When a complex of a substitutional Cl impurity at the C site and a substitutional Ti impurity at the Si site (Cl_C–Ti_Si) in 4H-carborundum in P6₃mc, hexagonal (4H polytype, charge 0, spin 1/2, on the quasi-cubic site of C and the quasi-cubic site of Si, about Cs symmetry, nucleus: Ti with 4 C at 1.96 to 2.39 Å, 1 Cl at 2.41 Å and 1 Si at 2.64 Å, part of the defect and with the most spin) is calculated with DD-PBE0 on HSE06 geometries (remark: the ground state is unsure), the net spin on the atom (in its Voronoi cell) is 0.718 electrons.

We ran DD-PBE0 on HSE06 geometries on a complex of a substitutional Si impurity at the Hf site and an O vacancy (Si_Hf–V_O) in ferroelectric orthorhombic hafnium dioxide (charge +1, spin 1/2, on the O site with 4 Hf at a mean 2.18 Å, about C1 symmetry, nucleus: Hf with 7 O at 2.06 to 2.24 Å, 3.77 Å from the atom with the most spin) (remark: the electron may be partly the host's own) and found that its net spin on the atom (in its Voronoi cell) is 0.005 electrons.

When a substitutional Au impurity at the Hf site (Au_Hf) in HfZrO₄ (hafnium zirconate) in Pc, monoclinic (polar orthorhombic phase, Hf and Zr in alternate (001) planes, charge -2, spin 1/2, about C1 symmetry, nucleus: Zr with 7 O at 2.05 to 2.23 Å, 3.44 Å from the atom with the most spin) is calculated with hybrid DFT (HSE06), the net spin on the atom (in its Voronoi cell) is -0.001 electrons.

We ran DD-PBE0 on HSE06 geometries on a complex of a substitutional Cl impurity at the O site and a substitutional Ga impurity at the Zr site (Cl_O–Ga_Zr) in m-zirconium oxide (charge -1, spin 1/2, on the O site with 3 Zr at a mean 2.09 Å, about C1 symmetry, nucleus: Zr with 7 O at 2.03 to 2.32 Å, 3.97 Å from the atom with the most spin) (remark: this charge is never the stable one) and found that its net spin on the atom (in its Voronoi cell) is 0.024 electrons.

We ran PBEsol on HSE06 geometries on a complex of a Sn substitutional and Cu in an interstitial position (Sn_Si–Cuᵢ) in c-elemental silicon (charge 0, spin 1/2, about C2v symmetry, nucleus: Si with 4 Si at 2.36 to 2.38 Å and 1 Cu at 2.77 Å, 2.77 Å from the atom with the most spin) (remark: probably depends on the cell's size) and found that its net spin on the atom (in its Voronoi cell) is 0.014 electrons.